Sn4Ge4S3Se5 in Pm, P substituting for S (site 2 of 3), 1 in 6 | LDA (remark: doubtful: it includes the strain energy of another functional's geometry) | ΔE_sub 1.5 eV
Cs2HfBrI5 in I4mm, substitutional rubidium on the cesium site, 1 out of 8 | HSE | computed maximum gap around the Fermi energy 3.094 eV | computed ε(lowest unoccupied) − ε(highest occupied) 3.094 eV